Relaxed structures from a DFT study of these cases:
- a 2-atom Mn cluster on TiN(111), with a full layer of O in the places of the next N
- a single Mn adatom on TiN(111), with a full layer of O in the places of the next N
- a 3-atom Mn cluster on TiN(111), with a full layer of O in the places of the next N
- a 4-atom Mn cluster on TiN(111), with a full layer of O in the places of the next N
- a 5-atom Mn cluster on TiN(111), with a full layer of O in the places of the next N
- a 6-atom Mn cluster on TiN(111), with a full layer of O in the places of the next N

They can include metastable forms and reference structures, such as a clean host or a free molecule. Learned potentials proposed many of the starting structures, and made any amorphous part.

A slab (Mn4N36O24Ti48, net moment 11.4 μB), relaxed in RPBE with the first 48 atoms held:
112
Lattice="10.3475 0 0 -5.1737 8.9612 0 0 0 27.7" pbc="T T F"
O 1.725 0 2
O 6.898 0 2
O -0.862 1.494 2
O 4.311 1.494 2
O 1.725 2.987 2
O 6.898 2.987 2
O -0.862 4.481 2
O 4.311 4.481 2
O -3.449 5.974 2
O 1.725 5.974 2
O -0.862 7.468 2
O 4.311 7.468 2
Ti 3.449 0 2.95
Ti 8.623 0 2.95
Ti 0.862 1.494 2.95
Ti 6.036 1.494 2.95
Ti -1.725 2.987 2.95
Ti 3.449 2.987 2.95
Ti 0.862 4.481 2.95
Ti 6.036 4.481 2.95
Ti -1.725 5.974 2.95
Ti 3.449 5.974 2.95
Ti -4.312 7.468 2.95
Ti 0.862 7.468 2.95
N 0 0 4.17
N 5.174 0 4.17
N 2.587 1.494 4.17
N 7.761 1.494 4.17
N 0 2.987 4.17
N 5.174 2.987 4.17
N -2.587 4.481 4.17
N 2.587 4.481 4.17
N 0 5.974 4.17
N 5.174 5.974 4.17
N -2.587 7.468 4.17
N 2.587 7.468 4.17
Ti 1.725 0 5.389
Ti 6.898 0 5.389
Ti -0.862 1.494 5.389
Ti 4.311 1.494 5.389
Ti 1.725 2.987 5.389
Ti 6.898 2.987 5.389
Ti -0.862 4.481 5.389
Ti 4.311 4.481 5.389
Ti -3.449 5.974 5.389
Ti 1.725 5.974 5.389
Ti -0.862 7.468 5.389
Ti 4.311 7.468 5.389
N 8.626 0.002 6.647
N 0.862 1.491 6.647
N 6.038 1.491 6.64
N -1.718 2.987 6.647
N 3.446 2.987 6.64
N 0.862 4.484 6.647
N 6.037 4.483 6.64
N -1.722 5.973 6.647
N 3.446 5.98 6.647
N 0.86 7.466 6.647
N 6.033 7.47 6.647
N -1.728 8.956 6.647
Ti 0 0 7.915
Ti 5.176 0.007 7.882
Ti 2.592 1.499 7.882
Ti 7.754 1.495 7.882
Ti 0.014 2.987 7.905
Ti 5.174 2.987 7.864
Ti 2.592 4.476 7.882
Ti 7.754 4.479 7.882
Ti 0 5.974 7.915
Ti 5.175 5.968 7.881
Ti -2.593 7.456 7.905
Ti 2.58 7.479 7.905
N -0.848 1.483 9.146
N 4.307 1.486 9.11
N 1.718 2.987 9.143
N 6.907 2.987 9.11
N -0.848 4.492 9.146
N 4.307 4.489 9.11
N -3.446 5.98 9.142
N 1.708 5.981 9.146
N -0.859 7.45 9.146
N 4.314 7.486 9.146
N -3.466 8.955 9.146
N 1.728 8.956 9.143
Ti 6.043 1.482 10.269
Ti -1.658 2.988 10.305
Ti 3.435 2.987 10.268
Ti 6.043 4.494 10.268
Ti 3.417 6.032 10.306
Ti -1.757 8.905 10.305
Ti 8.621 0.019 10.417
Ti 0.88 1.486 10.417
Ti 0.88 4.489 10.417
Ti -1.724 5.957 10.419
Ti 0.847 7.48 10.416
Ti 6.02 7.459 10.417
O 0 0 11.4
O 0.014 2.987 11.389
O 0 5.974 11.4
O -2.594 7.455 11.389
O 2.58 7.48 11.389
O 5.128 0.063 11.486
O 2.664 1.485 11.486
O 7.73 1.565 11.486
O 5.174 2.987 11.504
O 7.73 4.41 11.486
O 2.664 4.489 11.486
O 5.128 5.912 11.486
Mn 4.217 1.33 12.869
Mn 7.088 2.987 12.869
Mn 4.217 4.644 12.869
Mn 5.174 2.987 14.7

A slab (Mn4N36O24Ti48, net moment 10.9 μB), relaxed in PBEsol with the first 48 atoms held:
112
Lattice="10.3475 0 0 -5.1737 8.9612 0 0 0 27.7" pbc="T T F"
O 1.725 0 2
O 6.898 0 2
O -0.862 1.494 2
O 4.311 1.494 2
O 1.725 2.987 2
O 6.898 2.987 2
O -0.862 4.481 2
O 4.311 4.481 2
O -3.449 5.974 2
O 1.725 5.974 2
O -0.862 7.468 2
O 4.311 7.468 2
Ti 3.449 0 2.95
Ti 8.623 0 2.95
Ti 0.862 1.494 2.95
Ti 6.036 1.494 2.95
Ti -1.725 2.987 2.95
Ti 3.449 2.987 2.95
Ti 0.862 4.481 2.95
Ti 6.036 4.481 2.95
Ti -1.725 5.974 2.95
Ti 3.449 5.974 2.95
Ti -4.312 7.468 2.95
Ti 0.862 7.468 2.95
N 0 0 4.17
N 5.174 0 4.17
N 2.587 1.494 4.17
N 7.761 1.494 4.17
N 0 2.987 4.17
N 5.174 2.987 4.17
N -2.587 4.481 4.17
N 2.587 4.481 4.17
N 0 5.974 4.17
N 5.174 5.974 4.17
N -2.587 7.468 4.17
N 2.587 7.468 4.17
Ti 1.725 0 5.389
Ti 6.898 0 5.389
Ti -0.862 1.494 5.389
Ti 4.311 1.494 5.389
Ti 1.725 2.987 5.389
Ti 6.898 2.987 5.389
Ti -0.862 4.481 5.389
Ti 4.311 4.481 5.389
Ti -3.449 5.974 5.389
Ti 1.725 5.974 5.389
Ti -0.862 7.468 5.389
Ti 4.311 7.468 5.389
N 8.626 0.001 6.602
N 0.861 1.49 6.602
N 6.038 1.491 6.594
N -1.719 2.987 6.603
N 3.446 2.987 6.595
N 0.861 4.484 6.602
N 6.038 4.484 6.594
N -1.721 5.974 6.602
N 3.446 5.979 6.603
N -4.314 7.471 6.602
N 0.86 7.465 6.602
N -1.727 8.956 6.603
Ti 0 0 7.838
Ti 5.177 0.004 7.806
Ti 2.588 1.498 7.806
Ti 7.756 1.493 7.806
Ti 0.013 2.987 7.828
Ti 5.174 2.987 7.789
Ti 2.589 4.476 7.805
Ti 7.756 4.481 7.805
Ti 0 5.974 7.837
Ti 5.176 5.971 7.805
Ti -2.593 7.457 7.828
Ti 2.58 7.479 7.828
N -0.847 1.483 9.04
N 4.305 1.483 9
N 1.714 2.987 9.033
N 6.912 2.987 9
N -0.847 4.492 9.04
N 4.305 4.492 9
N -3.444 5.984 9.033
N 1.708 5.982 9.04
N -0.861 7.449 9.04
N 4.313 7.486 9.04
N -3.466 8.954 9.04
N 1.73 8.952 9.033
Ti 6.046 1.477 10.125
Ti 3.43 2.987 10.125
Ti 6.046 4.498 10.125
Ti -1.659 2.988 10.178
Ti 3.417 6.031 10.178
Ti -1.757 8.905 10.177
Ti 8.62 0.019 10.281
Ti 0.88 1.486 10.281
Ti 0.88 4.489 10.281
Ti -1.725 5.957 10.282
Ti 0.847 7.48 10.281
Ti 6.021 7.458 10.281
O 0 0 11.229
O 0.014 2.987 11.221
O 0 5.974 11.229
O -2.594 7.455 11.221
O 2.58 7.48 11.221
O 5.132 0.066 11.32
O 2.665 1.49 11.32
O 7.725 1.563 11.32
O 5.174 2.987 11.293
O 7.725 4.411 11.32
O 2.665 4.485 11.32
O 5.132 5.908 11.32
Mn 4.255 1.397 12.578
Mn 7.011 2.987 12.578
Mn 4.255 4.578 12.578
Mn 5.174 2.987 14.275

A slab (Mn5N36O24Ti48, net moment 5.5 μB), relaxed in r2SCAN+rVV10 with the first 48 atoms held:
113
Lattice="10.3475 0 0 -5.1737 8.9612 0 0 0 27.7" pbc="T T F"
O 1.725 0 2
O 6.898 0 2
O -0.862 1.494 2
O 4.311 1.494 2
O 1.725 2.987 2
O 6.898 2.987 2
O -0.862 4.481 2
O 4.311 4.481 2
O -3.449 5.974 2
O 1.725 5.974 2
O -0.862 7.468 2
O 4.311 7.468 2
Ti 3.449 0 2.95
Ti 8.623 0 2.95
Ti 0.862 1.494 2.95
Ti 6.036 1.494 2.95
Ti -1.725 2.987 2.95
Ti 3.449 2.987 2.95
Ti 0.862 4.481 2.95
Ti 6.036 4.481 2.95
Ti -1.725 5.974 2.95
Ti 3.449 5.974 2.95
Ti -4.312 7.468 2.95
Ti 0.862 7.468 2.95
N 0 0 4.17
N 5.174 0 4.17
N 2.587 1.494 4.17
N 7.761 1.494 4.17
N 0 2.987 4.17
N 5.174 2.987 4.17
N -2.587 4.481 4.17
N 2.587 4.481 4.17
N 0 5.974 4.17
N 5.174 5.974 4.17
N -2.587 7.468 4.17
N 2.587 7.468 4.17
Ti 1.725 0 5.389
Ti 6.898 0 5.389
Ti -0.862 1.494 5.389
Ti 4.311 1.494 5.389
Ti 1.725 2.987 5.389
Ti 6.898 2.987 5.389
Ti -0.862 4.481 5.389
Ti 4.311 4.481 5.389
Ti -3.449 5.974 5.389
Ti 1.725 5.974 5.389
Ti -0.862 7.468 5.389
Ti 4.311 7.468 5.389
N 3.443 0.009 6.615
N 8.634 0.003 6.617
N 0.865 1.496 6.617
N 6.034 1.504 6.616
N -1.722 2.983 6.618
N 3.446 2.994 6.618
N 0.86 4.478 6.616
N 6.034 4.481 6.617
N -1.731 5.968 6.616
N 3.455 5.975 6.617
N -4.308 7.464 6.618
N 0.865 7.466 6.606
Ti 7.746 1.486 7.837
Ti -0.003 5.983 7.825
Ti -2.569 7.478 7.843
Ti 2.584 7.474 7.824
Ti 0.007 8.952 7.814
Ti 2.586 1.506 7.855
Ti 0.002 2.986 7.874
Ti 5.164 2.994 7.852
Ti 2.583 4.488 7.853
Ti 7.756 4.464 7.856
Ti 5.176 5.973 7.872
Ti -5.152 8.958 7.854
N 6.912 0.011 9.034
N -0.876 7.463 9.034
N 1.717 0.002 9.081
N -0.849 1.498 9.08
N 4.303 1.511 9.056
N 1.714 2.983 9.077
N 6.903 2.994 9.08
N -0.872 4.46 9.062
N 4.323 4.488 9.077
N 1.724 5.977 9.054
N 6.888 5.965 9.08
N 4.334 7.466 9.063
Ti 0.844 7.501 10.119
Ti 3.439 0.007 10.191
Ti 8.696 0.004 10.209
Ti 6.04 1.512 10.192
Ti 0.841 4.446 10.243
Ti -1.756 5.916 10.205
Ti 3.492 5.976 10.245
Ti 0.89 1.497 10.346
Ti 8.623 2.976 10.335
Ti 3.401 3.074 10.253
Ti 6.024 4.467 10.346
Ti -4.293 7.463 10.333
O -0.002 2.986 11.281
O 7.76 4.465 11.279
O 5.172 5.974 11.282
O -5.164 8.953 11.279
O 7.725 1.403 11.371
O 2.672 1.505 11.376
O 5.121 2.917 11.375
O 2.511 4.611 11.416
O 0.009 6.029 11.381
O -2.492 7.453 11.372
O 2.534 7.488 11.38
O 0.009 8.948 11.411
Mn 7.118 0.003 12.732
Mn 4.245 1.607 12.749
Mn 1.658 6.089 12.729
Mn -0.98 7.273 12.733
Mn 0.091 8.798 14.566

A slab (Mn5N36O24Ti48, net moment 4.3 μB), relaxed in r2SCAN+rVV10 with the first 48 atoms held:
113
Lattice="10.3475 0 0 -5.1737 8.9612 0 0 0 27.7" pbc="T T F"
O 1.725 0 2
O 6.898 0 2
O -0.862 1.494 2
O 4.311 1.494 2
O 1.725 2.987 2
O 6.898 2.987 2
O -0.862 4.481 2
O 4.311 4.481 2
O -3.449 5.974 2
O 1.725 5.974 2
O -0.862 7.468 2
O 4.311 7.468 2
Ti 3.449 0 2.95
Ti 8.623 0 2.95
Ti 0.862 1.494 2.95
Ti 6.036 1.494 2.95
Ti -1.725 2.987 2.95
Ti 3.449 2.987 2.95
Ti 0.862 4.481 2.95
Ti 6.036 4.481 2.95
Ti -1.725 5.974 2.95
Ti 3.449 5.974 2.95
Ti -4.312 7.468 2.95
Ti 0.862 7.468 2.95
N 0 0 4.17
N 5.174 0 4.17
N 2.587 1.494 4.17
N 7.761 1.494 4.17
N 0 2.987 4.17
N 5.174 2.987 4.17
N -2.587 4.481 4.17
N 2.587 4.481 4.17
N 0 5.974 4.17
N 5.174 5.974 4.17
N -2.587 7.468 4.17
N 2.587 7.468 4.17
Ti 1.725 0 5.389
Ti 6.898 0 5.389
Ti -0.862 1.494 5.389
Ti 4.311 1.494 5.389
Ti 1.725 2.987 5.389
Ti 6.898 2.987 5.389
Ti -0.862 4.481 5.389
Ti 4.311 4.481 5.389
Ti -3.449 5.974 5.389
Ti 1.725 5.974 5.389
Ti -0.862 7.468 5.389
Ti 4.311 7.468 5.389
N 8.621 0.002 6.619
N 0.854 1.492 6.615
N 6.049 1.495 6.612
N -1.721 2.992 6.624
N 3.448 2.994 6.603
N 0.86 4.484 6.618
N 6.045 4.485 6.618
N -1.721 5.972 6.618
N 3.45 5.985 6.622
N 0.862 7.463 6.617
N 6.029 7.47 6.617
N -1.728 8.95 6.609
Ti 5.181 0.017 7.826
Ti 2.597 1.499 7.81
Ti 5.162 2.987 7.817
Ti 2.59 4.487 7.824
Ti -2.608 7.444 7.842
Ti 10.337 0.003 7.874
Ti 7.774 1.502 7.859
Ti 0.004 2.986 7.86
Ti -2.579 4.495 7.87
Ti 0.002 5.966 7.875
Ti 5.188 5.969 7.856
Ti 2.573 7.479 7.865
N 4.329 1.494 8.998
N 4.313 4.492 9.043
N -3.477 8.943 9.037
N 9.47 1.484 9.083
N 1.727 2.99 9.056
N 6.913 2.98 9.066
N -0.861 4.49 9.095
N -3.434 6.002 9.092
N 1.718 5.982 9.074
N -0.857 7.444 9.058
N 4.31 7.478 9.098
N 1.727 8.955 9.087
Ti 3.484 2.962 10.128
Ti -1.735 8.957 10.086
Ti 0.83 1.456 10.225
Ti 6.014 1.457 10.218
Ti 6.069 4.505 10.181
Ti 3.421 6.021 10.236
Ti -1.638 2.986 10.281
Ti 0.842 4.526 10.273
Ti -1.742 5.96 10.348
Ti 0.859 7.471 10.331
Ti 6.04 7.453 10.338
Ti 8.622 0.019 10.355
O 0.008 0.006 11.286
O 5.076 0.02 11.34
O 2.611 1.476 11.328
O 5.171 3.021 11.337
O 0 5.983 11.297
O 2.569 7.467 11.284
O 7.708 1.562 11.384
O 0.158 2.974 11.42
O 2.635 4.411 11.408
O 7.712 4.404 11.386
O 5.123 5.887 11.393
O -2.535 7.576 11.393
Mn 3.488 0.095 12.744
Mn 1.898 2.869 12.701
Mn 6.845 2.919 12.72
Mn 4.33 4.512 12.689
Mn 4.587 2.322 14.182

A slab (Mn5N36O24Ti48, net moment 4.9 μB), relaxed in r2SCAN+rVV10 with the first 48 atoms held:
113
Lattice="10.3475 0 0 -5.1737 8.9612 0 0 0 27.7" pbc="T T F"
O 1.725 0 2
O 6.898 0 2
O -0.862 1.494 2
O 4.311 1.494 2
O 1.725 2.987 2
O 6.898 2.987 2
O -0.862 4.481 2
O 4.311 4.481 2
O -3.449 5.974 2
O 1.725 5.974 2
O -0.862 7.468 2
O 4.311 7.468 2
Ti 3.449 0 2.95
Ti 8.623 0 2.95
Ti 0.862 1.494 2.95
Ti 6.036 1.494 2.95
Ti -1.725 2.987 2.95
Ti 3.449 2.987 2.95
Ti 0.862 4.481 2.95
Ti 6.036 4.481 2.95
Ti -1.725 5.974 2.95
Ti 3.449 5.974 2.95
Ti -4.312 7.468 2.95
Ti 0.862 7.468 2.95
N 0 0 4.17
N 5.174 0 4.17
N 2.587 1.494 4.17
N 7.761 1.494 4.17
N 0 2.987 4.17
N 5.174 2.987 4.17
N -2.587 4.481 4.17
N 2.587 4.481 4.17
N 0 5.974 4.17
N 5.174 5.974 4.17
N -2.587 7.468 4.17
N 2.587 7.468 4.17
Ti 1.725 0 5.389
Ti 6.898 0 5.389
Ti -0.862 1.494 5.389
Ti 4.311 1.494 5.389
Ti 1.725 2.987 5.389
Ti 6.898 2.987 5.389
Ti -0.862 4.481 5.389
Ti 4.311 4.481 5.389
Ti -3.449 5.974 5.389
Ti 1.725 5.974 5.389
Ti -0.862 7.468 5.389
Ti 4.311 7.468 5.389
N 3.454 0 6.622
N 0.871 1.497 6.608
N 6.03 1.492 6.621
N -1.729 2.995 6.616
N 3.455 2.99 6.62
N 0.866 4.485 6.621
N 6.031 4.478 6.617
N -1.72 5.976 6.617
N 3.447 5.971 6.622
N -4.313 7.472 6.613
N 0.858 7.464 6.621
N 3.442 8.955 6.61
Ti -0.013 0.023 7.826
Ti 2.597 1.498 7.841
Ti 7.769 1.493 7.824
Ti -0.004 2.98 7.824
Ti 5.185 5.979 7.843
Ti -2.597 7.46 7.843
Ti 2.577 7.46 7.845
Ti 5.178 2.983 7.863
Ti -2.6 4.502 7.853
Ti 2.587 4.474 7.889
Ti 0.002 5.968 7.863
Ti 0.006 8.956 7.888
N 1.734 0.012 9.047
N -0.859 1.488 9.027
N -3.446 5.971 9.047
N 4.296 7.468 9.048
N 4.314 1.508 9.086
N 1.75 2.989 9.067
N 6.88 2.992 9.063
N -0.858 4.498 9.064
N 4.311 4.467 9.084
N 1.713 5.982 9.088
N -0.849 7.458 9.085
N 1.711 8.94 9.068
Ti 8.626 2.977 10.121
Ti 8.574 0.013 10.181
Ti 0.881 1.539 10.177
Ti 5.994 4.549 10.249
Ti 6.049 7.442 10.159
Ti 3.508 0.006 10.256
Ti 6.027 1.456 10.264
Ti 0.903 4.476 10.26
Ti 3.419 5.929 10.262
Ti -1.76 6.039 10.252
Ti 3.477 2.959 10.351
Ti 0.875 7.431 10.353
O -0.015 0.037 11.341
O 2.588 4.467 11.29
O 0.01 8.954 11.29
O 2.536 1.409 11.388
O 7.813 1.535 11.416
O -0.058 2.955 11.411
O 5.284 2.996 11.415
O 7.77 4.457 11.374
O -0.067 5.867 11.425
O 5.135 6.069 11.385
O -2.64 7.539 11.383
O 2.688 7.474 11.39
Mn 6.915 3.039 12.711
Mn -0.91 4.449 12.71
Mn 4.349 7.494 12.712
Mn -3.451 8.902 12.693
Mn -0.876 1.563 12.846

A slab (Mn5N36O24Ti48, net moment 6.4 μB), relaxed in r2SCAN+rVV10 with the first 48 atoms held:
113
Lattice="10.3475 0 0 -5.1737 8.9612 0 0 0 27.7" pbc="T T F"
O 1.725 0 2
O 6.898 0 2
O -0.862 1.494 2
O 4.311 1.494 2
O 1.725 2.987 2
O 6.898 2.987 2
O -0.862 4.481 2
O 4.311 4.481 2
O -3.449 5.974 2
O 1.725 5.974 2
O -0.862 7.468 2
O 4.311 7.468 2
Ti 3.449 0 2.95
Ti 8.623 0 2.95
Ti 0.862 1.494 2.95
Ti 6.036 1.494 2.95
Ti -1.725 2.987 2.95
Ti 3.449 2.987 2.95
Ti 0.862 4.481 2.95
Ti 6.036 4.481 2.95
Ti -1.725 5.974 2.95
Ti 3.449 5.974 2.95
Ti -4.312 7.468 2.95
Ti 0.862 7.468 2.95
N 0 0 4.17
N 5.174 0 4.17
N 2.587 1.494 4.17
N 7.761 1.494 4.17
N 0 2.987 4.17
N 5.174 2.987 4.17
N -2.587 4.481 4.17
N 2.587 4.481 4.17
N 0 5.974 4.17
N 5.174 5.974 4.17
N -2.587 7.468 4.17
N 2.587 7.468 4.17
Ti 1.725 0 5.389
Ti 6.898 0 5.389
Ti -0.862 1.494 5.389
Ti 4.311 1.494 5.389
Ti 1.725 2.987 5.389
Ti 6.898 2.987 5.389
Ti -0.862 4.481 5.389
Ti 4.311 4.481 5.389
Ti -3.449 5.974 5.389
Ti 1.725 5.974 5.389
Ti -0.862 7.468 5.389
Ti 4.311 7.468 5.389
N 0.869 1.488 6.608
N 6.035 1.49 6.62
N -1.73 2.995 6.61
N 3.456 2.991 6.62
N 0.859 4.486 6.615
N 6.032 4.484 6.62
N -1.727 5.979 6.621
N 3.453 5.97 6.62
N -4.309 7.462 6.62
N 0.862 7.469 6.619
N -1.721 8.959 6.617
N 3.442 8.952 6.615
Ti 10.339 0.003 7.822
Ti 2.596 1.493 7.833
Ti 7.774 1.501 7.828
Ti 0 2.97 7.819
Ti -2.592 4.49 7.845
Ti 2.573 4.481 7.847
Ti 5.19 2.981 7.87
Ti 0.001 5.983 7.862
Ti 5.174 5.976 7.88
Ti 2.578 7.447 7.86
Ti -2.585 7.477 7.872
Ti -0.004 8.959 7.862
N 9.474 1.49 9.023
N 1.741 2.993 9.039
N 4.321 1.495 9.068
N 6.887 3.005 9.063
N -0.881 4.489 9.057
N 4.316 4.488 9.101
N 1.744 5.977 9.07
N 6.886 5.966 9.085
N 4.304 7.44 9.064
N -0.865 7.477 9.073
N -3.434 8.957 9.066
N 1.722 8.953 9.07
Ti 0.856 1.495 10.115
Ti 8.581 2.977 10.174
Ti 0.873 4.511 10.172
Ti 3.473 8.928 10.177
Ti 3.525 0.008 10.27
Ti 6.033 1.521 10.252
Ti 3.501 2.989 10.255
Ti -1.77 6.043 10.266
Ti 3.427 5.962 10.343
Ti 0.826 7.406 10.261
Ti 6.01 7.436 10.25
Ti 6.046 4.497 10.355
O -0.005 2.962 11.341
O 5.188 2.98 11.281
O 5.169 5.983 11.292
O -0.002 0.064 11.397
O 2.531 1.522 11.402
O 7.845 1.455 11.419
O 2.512 4.374 11.405
O -2.496 4.475 11.384
O -0.054 5.891 11.382
O 2.551 7.52 11.357
O -2.644 7.581 11.419
O 0.1 8.96 11.404
Mn 1.686 0.049 12.707
Mn 1.668 2.994 12.738
Mn -0.866 4.464 12.704
Mn 1.745 8.922 12.72
Mn 9.453 1.444 12.829

A slab (Mn5N36O24Ti48, net moment 5.7 μB), relaxed in r2SCAN+rVV10 with the first 48 atoms held:
113
Lattice="10.3475 0 0 -5.1737 8.9612 0 0 0 27.7" pbc="T T F"
O 1.725 0 2
O 6.898 0 2
O -0.862 1.494 2
O 4.311 1.494 2
O 1.725 2.987 2
O 6.898 2.987 2
O -0.862 4.481 2
O 4.311 4.481 2
O -3.449 5.974 2
O 1.725 5.974 2
O -0.862 7.468 2
O 4.311 7.468 2
Ti 3.449 0 2.95
Ti 8.623 0 2.95
Ti 0.862 1.494 2.95
Ti 6.036 1.494 2.95
Ti -1.725 2.987 2.95
Ti 3.449 2.987 2.95
Ti 0.862 4.481 2.95
Ti 6.036 4.481 2.95
Ti -1.725 5.974 2.95
Ti 3.449 5.974 2.95
Ti -4.312 7.468 2.95
Ti 0.862 7.468 2.95
N 0 0 4.17
N 5.174 0 4.17
N 2.587 1.494 4.17
N 7.761 1.494 4.17
N 0 2.987 4.17
N 5.174 2.987 4.17
N -2.587 4.481 4.17
N 2.587 4.481 4.17
N 0 5.974 4.17
N 5.174 5.974 4.17
N -2.587 7.468 4.17
N 2.587 7.468 4.17
Ti 1.725 0 5.389
Ti 6.898 0 5.389
Ti -0.862 1.494 5.389
Ti 4.311 1.494 5.389
Ti 1.725 2.987 5.389
Ti 6.898 2.987 5.389
Ti -0.862 4.481 5.389
Ti 4.311 4.481 5.389
Ti -3.449 5.974 5.389
Ti 1.725 5.974 5.389
Ti -0.862 7.468 5.389
Ti 4.311 7.468 5.389
N 3.444 0.007 6.614
N 8.632 0.002 6.614
N 0.864 1.496 6.616
N 6.032 1.501 6.614
N -1.722 2.984 6.617
N 3.446 2.992 6.618
N 0.86 4.477 6.616
N 6.033 4.481 6.616
N -1.731 5.968 6.615
N 3.454 5.974 6.616
N -4.309 7.464 6.617
N 0.864 7.465 6.606
Ti 7.745 1.486 7.836
Ti -0.002 5.98 7.823
Ti -2.572 7.477 7.84
Ti 2.583 7.473 7.822
Ti 0.006 8.951 7.812
Ti 2.586 1.502 7.853
Ti 0.001 2.984 7.871
Ti 5.166 2.992 7.851
Ti 2.583 4.487 7.853
Ti 7.753 4.464 7.855
Ti 5.176 5.971 7.87
Ti -5.155 8.959 7.853
N 6.912 0.01 9.034
N -0.877 7.461 9.033
N 1.717 0 9.08
N -0.849 1.498 9.08
N 4.302 1.511 9.054
N 1.713 2.982 9.076
N 6.903 2.994 9.081
N -0.871 4.459 9.062
N 4.323 4.489 9.076
N 1.723 5.977 9.054
N 6.888 5.965 9.08
N 4.335 7.466 9.061
Ti 0.845 7.498 10.119
Ti 3.437 0.007 10.19
Ti 8.695 0.002 10.207
Ti 6.038 1.51 10.19
Ti 3.402 3.07 10.249
Ti 0.842 4.446 10.241
Ti -1.758 5.915 10.205
Ti 3.491 5.975 10.242
Ti 0.888 1.498 10.342
Ti 8.623 2.973 10.331
Ti 6.023 4.466 10.343
Ti -4.293 7.463 10.329
O -0.001 2.989 11.281
O 7.762 4.468 11.278
O 5.173 5.977 11.281
O -5.164 8.955 11.278
O 7.725 1.403 11.371
O 2.673 1.505 11.377
O 5.122 2.919 11.377
O 2.513 4.61 11.416
O 0.008 6.029 11.383
O -2.491 7.454 11.372
O 2.535 7.488 11.383
O 0.008 8.949 11.411
Mn 7.121 0.002 12.731
Mn 4.244 1.611 12.746
Mn 1.663 6.08 12.726
Mn -0.979 7.273 12.732
Mn 0.093 8.797 14.57

A slab (Mn5N36O24Ti48, net moment 4.8 μB), relaxed in RPBE with the first 48 atoms held:
113
Lattice="10.3475 0 0 -5.1737 8.9612 0 0 0 27.7" pbc="T T F"
O 1.725 0 2
O 6.898 0 2
O -0.862 1.494 2
O 4.311 1.494 2
O 1.725 2.987 2
O 6.898 2.987 2
O -0.862 4.481 2
O 4.311 4.481 2
O -3.449 5.974 2
O 1.725 5.974 2
O -0.862 7.468 2
O 4.311 7.468 2
Ti 3.449 0 2.95
Ti 8.623 0 2.95
Ti 0.862 1.494 2.95
Ti 6.036 1.494 2.95
Ti -1.725 2.987 2.95
Ti 3.449 2.987 2.95
Ti 0.862 4.481 2.95
Ti 6.036 4.481 2.95
Ti -1.725 5.974 2.95
Ti 3.449 5.974 2.95
Ti -4.312 7.468 2.95
Ti 0.862 7.468 2.95
N 0 0 4.17
N 5.174 0 4.17
N 2.587 1.494 4.17
N 7.761 1.494 4.17
N 0 2.987 4.17
N 5.174 2.987 4.17
N -2.587 4.481 4.17
N 2.587 4.481 4.17
N 0 5.974 4.17
N 5.174 5.974 4.17
N -2.587 7.468 4.17
N 2.587 7.468 4.17
Ti 1.725 0 5.389
Ti 6.898 0 5.389
Ti -0.862 1.494 5.389
Ti 4.311 1.494 5.389
Ti 1.725 2.987 5.389
Ti 6.898 2.987 5.389
Ti -0.862 4.481 5.389
Ti 4.311 4.481 5.389
Ti -3.449 5.974 5.389
Ti 1.725 5.974 5.389
Ti -0.862 7.468 5.389
Ti 4.311 7.468 5.389
N 0.869 1.498 6.641
N -1.728 2.992 6.649
N 6.032 4.478 6.649
N -1.721 5.975 6.649
N -4.312 7.469 6.645
N 3.442 8.956 6.642
N 3.452 0 6.652
N 6.03 1.492 6.652
N 3.454 2.989 6.652
N 0.866 4.484 6.652
N 3.447 5.971 6.652
N 0.858 7.464 6.652
Ti -0.011 0.018 7.879
Ti 2.596 1.496 7.892
Ti 7.765 1.494 7.875
Ti -0.004 2.984 7.878
Ti 5.179 2.982 7.914
Ti -2.598 4.497 7.906
Ti 2.588 4.472 7.939
Ti 0 5.967 7.914
Ti 5.181 5.977 7.891
Ti -2.594 7.462 7.893
Ti 2.578 7.457 7.893
Ti 0.004 8.954 7.936
N 1.733 0.012 9.12
N -0.861 1.49 9.099
N 1.748 2.988 9.141
N 6.882 2.991 9.139
N -0.859 4.497 9.14
N -3.447 5.97 9.12
N 4.295 7.466 9.119
N 1.711 8.941 9.141
N 4.315 1.504 9.159
N 4.311 4.467 9.157
N 1.714 5.978 9.161
N -0.85 7.458 9.157
Ti 8.627 2.973 10.229
Ti 8.575 0.008 10.277
Ti 0.885 1.535 10.274
Ti 5.994 4.537 10.343
Ti -1.75 6.033 10.346
Ti 6.048 7.441 10.254
Ti 3.497 0.004 10.352
Ti 6.027 1.462 10.363
Ti 3.472 2.963 10.44
Ti 0.898 4.479 10.356
Ti 3.424 5.937 10.361
Ti 0.872 7.437 10.44
O -0.015 0.029 11.425
O 2.589 4.468 11.41
O 0.009 8.953 11.41
O 2.54 1.415 11.515
O 7.804 1.517 11.527
O -0.047 2.952 11.539
O 5.274 2.993 11.548
O 7.763 4.468 11.5
O 5.139 6.063 11.512
O -2.637 7.53 11.51
O 2.682 7.474 11.519
O -0.061 5.875 11.556
Mn 6.944 3.036 12.875
Mn -0.92 4.426 12.874
Mn 4.378 7.531 12.874
Mn -3.489 8.884 12.854
Mn -0.874 1.584 13.072
